IGZO in P2/m, lithium incorporated on the zinc sublattice complexed with gallium on the zinc site, Ga and Zn ordered in rows, charge 0, atom: O with 2 Ga at 1.87 to 2.04 Å, 1 Zn at 1.96 Å and 1 Li at 1.97 Å, 2.0 Å from the defect
functional: HSE06 ΔSCF on r2SCAN geometries
remark: such values missed their lab check
ΔE$_{B}$(O 1s) relative to the same site in the perfect lattice: -0.38 eV
ΔE$_{B}$(O 1s) relative to the perfect-crystal O site average: -0.31 eV

amorphous Ga-Zn-O with Ga:Zn = 1:1, O atom (of a hydroxyl; neighbours Ga at 1.85 Å (which has 4 O), Zn at 2.03 Å (4 O), Zn at 2.47 Å (3 O); H at 0.977 Å; 0.98 Å from the defect) at interstitial H (charge -1; as a hydroxyl; nearest metals Ga at 2.5 Å, Ga at 2.5 Å, Zn at 2.5 Å, Zn at 2.6 Å and Zn at 2.8 Å)
functional: LAK ΔSCF on r2SCAN geometries
remark: a learned potential made the glass; metals trap two of the electrons, and in HSE06 such forms are almost never as stable as charge +1; without the cell's charged background, about 0.2 eV higher per unit of positive charge
O 1s binding energy relative to the average for oxygen in the defect-free film: 0.98 eV

amorphous In-Ga-Zn oxide (In:Ga:Zn = 4:1:1), O atom (neighbours Ga at 1.93 Å (which has 5 O), In at 2.12 Å (6 O), In at 2.27 Å (6 O), In at 2.58 Å (6 O); 2.44 Å from the defect) at interstitial H (charge -1; as H on metal; nearest metals In at 1.9 Å, In at 2.2 Å, In at 2.5 Å, In at 2.6 Å and Zn at 3.2 Å)
functional: LAK ΔSCF on r2SCAN geometries
remark: not checked against measurements; a learned potential made the glass; usually not the lowest form at this charge; includes a lasting rearrangement of the glass; without the cell's charged background, about 0.2 eV higher per unit of positive charge
O 1s binding energy relative to the average for oxygen in the defect-free film: -0.53 eV

monoclinic HfO$_{2}$(010) sandwiched between TiN(001) electrodes with an excess of 7.5 O atoms/nm², O atom (bonded to 1 Ti at 1.93 Å and 2 Hf at 2.04 to 2.08 Å; 2.1 Å into the monoclinic HfO2(010) from the electrode's outer plane) in a stack
functional: r2SCAN ΔSCF
remark: atoms' shifts narrowly missed their lab check; one small model of the interface; the shift's zero is unsure by a few tenths of an eV
O 1s CLS vs. mean BE in m-HfO$_{2}$(010) at 3–5.5 Å from the metal: -0.69 eV

amorphous SiO2 on amorphous InGaZnO4, O atom (bonded to 2 Si at 1.67 to 1.68 Å and 1 In at 2.34 Å; 5.4 Å from the defect's centre; 2.9 Å into the amorphous SiO2 from the interface) at an O vacancy (charge +2; 1.3 Å into the amorphous InGaZnO4 from the interface) in a stack
functional: PBEsol ΔSCF on HSE06 geometries
remark: atoms' shifts narrowly missed their lab check; one small model of the interface; includes a wider rearrangement of the stack; atoms move off their sites; not converged with the cell's size
E$_{B}$(O 1s, with defect) − E$_{B}$(O 1s, same atom without defect): 1.52 eV
initial-state contribution to the O 1s core-level shift relative to the same atom without the defect: 1.98 eV

bilayer of a-Al$_{2}$O$_{3}$ on top of a-InGa$_{3}$Zn$_{2}$O$_{8}$, O atom (bonded to 1 W at 1.88 Å, 1 Ga at 1.94 Å and 1 Zn at 1.96 Å; bonded to the added W; 1.8 Å into the amorphous InGa3Zn2O8 from the interface) at W on Ga's site with added H (charge +4; 2.8 Å into the amorphous InGa3Zn2O8 from the interface) in a stack
functional: PBEsol ΔSCF on HSE06 geometries
remark: atoms' shifts narrowly missed their lab check; one small model of the interface; includes a wider rearrangement of the stack; a lower structure may be missing
E$_{B}$ − ⟨E$_{B}$⟩ for O 1s (average taken inside the amorphous InGa$_{3}$Zn$_{2}$O$_{8}$ without the defect): 2.00 eV
initial-state contribution to the O 1s core-level shift relative to the mean line position inside defect-free amorphous InGa$_{3}$Zn$_{2}$O$_{8}$: 2.00 eV
final-state shift ΔE$_{FS}$(O 1s) vs. the mean line inside a-InGa$_{3}$Zn$_{2}$O$_{8}$ without the defect: 0.00 eV

amorphous In-Ga oxide (In:Ga = 1:1), O atom (neighbours Ga at 1.81 Å (which has 4 O), In at 2.08 Å (5 O), In at 2.20 Å (6 O); 2.58 Å from the defect) at interstitial H (charge -1; as H on metal; nearest metals In at 1.8 Å, Ga at 2.7 Å, In at 2.8 Å, Ga at 2.9 Å and Ga at 3.1 Å)
functional: LAK ΔSCF on r2SCAN geometries
remark: not checked against measurements; a learned potential made the glass; usually not the lowest form at this charge; without the cell's charged background, about 0.2 eV higher per unit of positive charge
O 1s binding energy relative to the average for oxygen in the defect-free film: -0.46 eV

amorphous In-Ga-O with In:Ga = 3:1, O atom (neighbours Ga at 1.86 Å (which has 4 O), In at 2.07 Å (5 O), In at 2.08 Å (5 O); 3.33 Å from the defect) at an O vacancy holding one H (charge +1; as H on metal; the missing O was bonded to 3 In and 1 Ga; nearest metals In at 2.1 Å, In at 2.4 Å, In at 2.5 Å, Ga at 3.2 Å and Ga at 3.4 Å)
functional: LAK ΔSCF on r2SCAN geometries
remark: not checked against measurements; a learned potential made the glass; includes a lasting rearrangement of the glass; without the cell's charged background, about 0.2 eV higher per unit of positive charge
O 1s binding energy relative to the average for oxygen in the defect-free film: 0.33 eV

monoclinic hafnium oxide in P2$_{1}$/c, scandium incorporated on the hafnium sublattice, charge -1, atom: O with 2 Hf at 2.02 to 2.10 Å and 1 Sc at 2.06 Å, 2.1 Å from the defect
functional: r2SCAN ΔSCF
remark: such values missed their lab check
ΔE$_{B}$(O 1s) relative to the same site in the perfect lattice: -0.56 eV
ΔE$_{B}$(O 1s) relative to the perfect-crystal O site average: -0.80 eV
initial-state component of the oxygen 1s XPS chemical shift, referenced to the same crystallographic site in the defect-free host: -0.51 eV
final-state contribution to the O 1s core-level shift relative to the same site in the perfect crystal: -0.05 eV

amorphous Ga-Zn oxide (Ga:Zn = 1:5), O atom (of a hydroxyl; neighbours Zn at 1.98 Å (which has 4 O), Zn at 2.02 Å (4 O), Zn at 2.06 Å (4 O); H at 0.970 Å; 0.97 Å from the defect) at interstitial H (charge -1; as a hydroxyl; nearest metals Zn at 2.5 Å, Zn at 2.5 Å, Zn at 2.6 Å, Zn at 2.6 Å and Zn at 3.1 Å)
functional: r2SCAN ΔSCF
remark: a learned potential made the glass; metals trap two of the electrons, and in HSE06 such forms are almost never as stable as charge +1; includes a lasting rearrangement of the glass; without the cell's charged background, about 0.2 eV higher per unit of positive charge
O 1s binding energy relative to the average for oxygen in the defect-free film: 1.93 eV

clean α-Al$_{2}$O$_{3}$(0001) surface, O atom (bonded to C, and to Al of the surface) of intact adsorbed HCOOH, adsorption density 0.73 nm⁻²
functional: HSE06 ΔSCF on r2SCAN+rVV10 geometries
remark: not checked against measurements; at best metastable, as a reacted form is lower; less sure, as electrons probably drifted into a level that the hole pulls down
O 1s binding energy shift relative to O bonded to C in gas-phase HCOOH: 0.78 eV

HfO$_{2}$ on Si(001) with a nitrided SiO$_{2}$ interfacial layer, O atom (bonded to 3 Hf at 2.02 to 2.19 Å; 2.0 Å into the amorphous HfO2 from the SiO2/HfO2 interface nearest the channel's upper face) in a stack
functional: r2SCAN ΔSCF on HSE06 geometries
remark: atoms' shifts narrowly missed their lab check; one small model of the interface; includes this model's interface dipole
O 1s core-level shift relative to the mean binding energy inside the amorphous SiO$_{2}$ on the channel's top face: -1.33 eV

amorphous In2O3, O atom (of a hydroxyl; neighbours In at 2.18 Å (which has 5 O), In at 2.20 Å (6 O), In at 2.25 Å (5 O); H at 0.972 Å; 0.97 Å from the defect) at interstitial H (charge +1; as a hydroxyl; nearest metals In at 2.6 Å, In at 2.6 Å, In at 2.7 Å, In at 3.1 Å and In at 3.3 Å)
functional: LAK ΔSCF on r2SCAN geometries
remark: a learned potential made the glass; without the cell's charged background, about 0.2 eV higher per unit of positive charge
O 1s binding energy relative to the average for oxygen in the defect-free film: 2.23 eV

hydroxylated (0001) slab of wurtzite ZnO (bridging OH: 5.6 nm⁻²), O atom (in CH4InO; bonded to H and In, and to Zn of the surface) of the adsorbed product of the step O-InMe2* + H2O → O-InMe(OH)* + CH4 (earlier: InMe3 binds at O-H and loses Me as CH4), adsorption density 0.92 nm⁻²
functional: PBEsol ΔSCF on r2SCAN+rVV10 geometries
remark: not checked against measurements; the slab has an unscreened polarization field; the product may have lower forms
oxygen 1s core-electron binding energy shift (ΔCEBE) from O bonded to 2 H in gaseous H$_{2}$O: -5.18 eV

baddeleyite (zirconia), hydrogen interstitial, charge +1, atom: O with 1 H at 0.98 Å, 3 Zr at 2.21 to 2.30 Å and 1 O at 2.61 Å, 1.0 Å from the defect
functional: r2SCAN ΔSCF
remark: such values missed their lab check; r2SCAN's shift here is over 25% off that measured for like bonds
ΔE$_{B}$(O 1s) relative to the same site in the perfect lattice: 2.41 eV
ΔE$_{B}$(O 1s) relative to the perfect-crystal O site average: 2.19 eV
initial-state component of the oxygen 1s XPS chemical shift, referenced to the same crystallographic site in the defect-free host: 1.63 eV
final-state contribution to the O 1s core-level shift relative to the same site in the perfect crystal: 0.78 eV

amorphous In-Ga-Zn oxide (In:Ga:Zn = 3:2:1), O atom (neighbours In at 2.09 Å (which has 5 O), In at 2.17 Å (6 O), In at 2.28 Å (6 O), In at 2.42 Å (6 O)), defect-free, quenched sample 1
functional: HSE06 ΔSCF on r2SCAN geometries
remark: not checked against measurements; a learned potential made the glass
O 1s binding energy relative to the average for oxygen in the defect-free film: -0.57 eV